Within optB88-vdW, monoclinic Y2In2SeS5 (Cm) is found to have a reciprocal of the direction-averaged inverse hole effective mass of 0.699 m_0.
Rb2SrSn2Se4 (C2/m) was studied in rev-vdW-DF2 (remark: doubtful), where its reciprocal of the direction-averaged inverse hole effective mass equals 0.567 m_0.
cubic Ra2PbTeO6 (Fm-3m) was studied in MS-B86bl, where its reciprocal of the direction-averaged inverse hole effective mass equals 0.615 m_0.
Within GGA-PBEsol, monoclinic MgZnSiO4 (Cm) (remark: doubtful) is found to have a reciprocal of the direction-averaged inverse hole effective mass of 3.045 m_0.
Within GGA-PBEsol, triclinic Bi3Sb5O14 (P1) (remark: doubtful) is found to have a reciprocal of the direction-averaged inverse hole effective mass of 7.133 m_0.
hexagonal ordered InSe0.5S0.5 (P63mc) was studied in r²SCAN+D3(BJ)-ATM+SOC, where its reciprocal of the direction-averaged inverse hole effective mass equals 0.287 m_0.
monoclinic Mg2Zn2S3Te (Cm) was studied in HSE06 hybrid DFT (remark: doubtful), where its reciprocal of the direction-averaged inverse hole effective mass equals 0.460 m_0.
Within TM, Cd8S6TeSe (Pm) is found to have a reciprocal of the direction-averaged inverse hole effective mass of 0.275 m_0 and a median energy of optical transitions of 5.117 eV.
rhombohedral Ge5S2Se2Te (R3m) was studied in DFT-LDA (remark: doubtful: the gap is so narrow that the bands may be inverted), where its reciprocal of the direction-averaged inverse hole effective mass equals 0.344 m_0.
Within GLLB-SC, monoclinic CdGePAs (Cc) is found to have a reciprocal of the direction-averaged inverse hole effective mass of 0.102 m_0.
Within HISS, triclinic CuS2C2O6F6 (P-1) (remark: doubtful) is found to have a reciprocal of the direction-averaged inverse hole effective mass of 2.618 m_0.
tetragonal LiSrBi (P4/nmm) was studied in PBEsol+D3, where its reciprocal of the direction-averaged inverse hole effective mass equals 0.159 m_0.
Within r²SCAN+D3(BJ)-ATM, In3Al2AsSb4 (I-4m2) is found to have a reciprocal of the direction-averaged inverse hole effective mass of 0.100 m_0.
Within r2SCAN meta-GGA, TlSe-type KInS2 is found to have a reciprocal of the direction-averaged inverse hole effective mass of 1.029 m_0.
orthorhombic Ag3AuS2 (Ibam) was studied in r²SCAN+D3(BJ)-ATM (remark: doubtful: it relaxed to a cell whose proportions differ from the given one's by over 8%), where its reciprocal of the direction-averaged inverse hole effective mass equals 0.598 m_0.
Within r2SCAN meta-GGA, monoclinic Ag2AlBS4 (C2) is found to have a reciprocal of the direction-averaged inverse hole effective mass of 0.913 m_0.
A 2D sheet of monoclinic ordered Zr0.6Ti0.4S2 (C2/m) (number of layers: 1) was studied in r²SCAN+D3(BJ), where its reciprocal of the direction-averaged inverse hole effective mass equals 0.240 m_0.
monoclinic ordered Hf0.75Zr0.25Cl2 (Cm) was studied in r²SCAN+D3(BJ) (remark: doubtful), where its reciprocal of the direction-averaged inverse hole effective mass equals 0.608 m_0.
rhombohedral SrTiF6 (R-3m) was studied in r2SCAN meta-GGA, where its reciprocal of the direction-averaged inverse hole effective mass equals 2.826 m_0.
Within rVV10, trigonal Hf2ZrS3Se3 (P31m) is found to have a reciprocal of the direction-averaged inverse hole effective mass of 0.305 m_0, an isotropic shear modulus μ (Hill approximation) of 23.62 GPa, a VRH Young's modulus of 58.54 GPa, an elastic modulus C11 of 121.8 GPa and an elastic modulus C12 of 26.01 GPa.
Within LDA (VWN), Rb2PoCl6 (I4/m) (remark: doubtful) is found to have a reciprocal of the direction-averaged inverse hole effective mass of 2.773 m_0.
Cd3ZnSTe3 (R3m) was studied in optPBE-vdW (remark: doubtful: the gap is so narrow that the bands may be inverted), where its reciprocal of the direction-averaged inverse hole effective mass equals 0.126 m_0.
Zr2Pt2GaBi (I-42d) was studied in HSE06 hybrid DFT, where its reciprocal of the direction-averaged inverse hole effective mass equals 0.432 m_0.
rhombohedral CsCa2O6I (R3) was studied in r2SCAN meta-GGA (remark: doubtful), where its reciprocal of the direction-averaged inverse hole effective mass equals 3.611 m_0.
Within rVV10, a 2D sheet of tetragonal ThOPo (P4/nmm) (2-layer-thick film) is found to have a reciprocal of the direction-averaged inverse hole effective mass of 0.235 m_0.
InGa5TeS5 (Cm) was studied in r²SCAN+D3(BJ), where its reciprocal of the direction-averaged inverse hole effective mass equals 0.469 m_0.
Within HSE06 hybrid DFT, Ba4Ca5Se3Te6 (C2) is found to have a reciprocal of the direction-averaged inverse hole effective mass of 0.409 m_0 and a mixing enthalpy with respect to P-3m1 Ca3SeTe2 and P-3m1 Ba3SeTe2 of 48.89 meV atom⁻¹.
Within GLLB-SC, Sr4Te3S (Pm-3m) is found to have a reciprocal of the direction-averaged inverse hole effective mass of 0.432 m_0.
Within GGA-PBEsol, rhombohedral Mg2Zn3STe4 (R3m) is found to have a reciprocal of the direction-averaged inverse hole effective mass of 0.260 m_0, an isotropic shear modulus μ (Hill approximation) of 20.03 GPa, a VRH Young's modulus of 52.74 GPa, an elastic modulus C11 of 80.77 GPa and an elastic modulus C12 of 34.38 GPa.
triclinic Cd4MgZn3O8 (P1) was studied in mBJ, where its reciprocal of the direction-averaged inverse hole effective mass equals 1.010 m_0.
Within PBEsol+D3, Ba5Bi2O2 (C2/m) (remark: doubtful) is found to have a reciprocal of the direction-averaged inverse hole effective mass of 1.003 m_0.
Within r2SCAN meta-GGA, Ag2CdSiSeTe3 (P1) is found to have a reciprocal of the direction-averaged inverse hole effective mass of 0.316 m_0.